Calculated properties

[PBE+D3(BJ)] Sn3Se4Te2 (P-3m1): formation energy from the elements = -0.27 eV/atom
[GGA-PBE] eta2-AlCu (C2/m): formation energy from the elements = -0.22 eV/atom; vs observed: formation enthalpy -9.8 kcal/mol (298 K)
[GGA-PBE] Hf3 O8 Ti1 (P4/mmm): formation energy from the elements = -3.19 eV/atom
[PET-MAD-S 1.6 (machine-learned potential)] Br1 Cs1 I1 Tl1 (P4/mmm): formation energy from the elements = -1.44 eV/atom
[GGA-PBE] Nb3HfO8 (Immm) (remark: doubtful: it includes the strain energy of another functional's geometry): formation energy from the elements = -2.67 eV/atom
[DFT-LDA] As3 Mn4 Na4 P1 (Pmm2) (remark: doubtful: it includes the strain energy of another functional's geometry): formation energy from the elements = -0.31 eV/atom
[DFT-LDA] Al2 Ru3 Ti1 (P-3m1) (remark: doubtful: it includes the strain energy of another functional's geometry): formation energy from the elements = -0.72 eV/atom
[GGA-PBEsol] H2 Si1 Sn1 V2 (Pmm2): formation energy from the elements = -0.15 eV/atom
[vdW-DF-C09] Sn7GeO8 (Cm) (remark: doubtful: it relaxed to a cell whose proportions differ from the given one's by over 8%): formation energy from the elements = -1.40 eV/atom
[r2SCAN meta-GGA] 19H-SiC (P3m1): formation energy from the elements = -0.36 eV/atom; vs observed: SiC (phase not stated): formation enthalpy -65.3 kJ/mol, or -0.338 eV/atom (298 K)
[MACE-MPA-0 (machine-learned potential)] Mn6InGeC2 (P4/mmm): formation energy from the elements = -0.11 eV/atom
[r2SCAN meta-GGA] SrCa2MgSn2 (Pmn21) (remark: doubtful: it includes the strain energy of another functional's geometry): formation energy from the elements = -0.59 eV/atom
[PET-OMat-S (machine-learned potential)] Ag1 Au1 Bi2 Sn6 (P2): formation energy from the elements = 0.01 eV/atom
[LAK] Re3 W1 (P4/mmm): formation energy from the elements = 0.11 eV/atom
[GGA-PBE] vuorelainenite (MnV₂O₄) (remark: not the ground state; doubtful: it includes the strain energy of another functional's geometry): formation energy from the elements = -2.09 eV/atom
[PBE+D3(BJ)] Mg4TlSb (R-3m) (remark: doubtful: it includes the strain energy of another functional's geometry): formation energy from the elements = -0.12 eV/atom
[SCAN] AlB2N3 (C2/m) (remark: doubtful: it includes the strain energy of another functional's geometry): formation energy from the elements = -1.06 eV/atom
[GGA-PBE] Pb1 Sb2 Te4 (I-4m2): formation energy from the elements = -0.09 eV/atom
[SevenNet-l3i5 (machine-learned potential)] Cd1 F3 Ge1 H3 (Pmmm): formation energy from the elements = -0.89 eV/atom
[r2SCAN meta-GGA] Fe1 O6 Sr2 Ti1 (Fm-3m) (remark: doubtful: the run may have ended in a false, metastable or unconverged electronic or spin state): formation energy from the elements = -2.83 eV/atom
[r²SCAN+rVV10] Bi2 Cl8 S2 Zn3 (C2/m): formation energy from the elements = -1.10 eV/atom
[MACE-MPA-0 (machine-learned potential)] Co1 Cu2 Ni1 (Pmmm): formation energy from the elements = 0.12 eV/atom
[r²SCAN+rVV10] Ga1 In1 Te2 (P6₃mc): formation energy from the elements = -0.40 eV/atom
[rev-vdW-DF2] Br1 P1 Zn2 (P-6m2): formation energy from the elements = 0.00 eV/atom
[GGA-PBEsol] Cu1 Pt1 (P-6m2): formation energy from the elements = -0.13 eV/atom
[GGA-PBEsol] Al1 Ga3 Sb4 (P3m1): formation energy from the elements = -0.11 eV/atom
[GGA-PBEsol] In2AlAs3 (P3m1): formation energy from the elements = -0.25 eV/atom
[GGA-PBE] TiO2 (P3221): formation energy from the elements = -2.98 eV/atom; vs observed: TiO2 (phase not stated): formation enthalpy -944 kJ/mol (298 K)
[DFT-LDA] Ni6 Pt1 Ru1 Si8 (Pm) (remark: doubtful: it includes the strain energy of another functional's geometry): formation energy from the elements = -0.61 eV/atom
[GGA-PBEsol] N3 Nb1 Ti1 V1 (C2/m) (remark: doubtful: it includes the strain energy of another functional's geometry): formation energy from the elements = -1.45 eV/atom
[DFT-LDA] Ca6 Sn1 Sr1 (P4/mmm): formation energy from the elements = -0.23 eV/atom
[GGA-PBEsol] N1 Ta1 (P6₃mc): formation energy from the elements = -0.87 eV/atom; vs observed: N1 Ta1 (phase not stated): formation enthalpy -252 kJ/mol (298 K)